Computed values

rhombohedral InSbS3 (R3m) by PET-OMAD-S+D3(BJ) (machine-learned potential) => G_VRH 24.48 GPa, Young's modulus E in the Hill approximation 63.18 GPa, C11 101.3 GPa, C12 45.10 GPa, C13 30.00 GPa, C33 60.29 GPa